Simulation summary

Q: What does r2SCAN meta-GGA give for the Sc$_{Ga}$–Mg$_{Ga}$ complex in hexagonal GaN?
A: The binding energy E$_b$ (energy released on pairing) for Mg$_{Ga}^{-1}$ + Sc$_{Ga}^{0}$ -> (Mg$_{Ga}$–Sc$_{Ga}$)$^{-1}$ is 0.02 eV.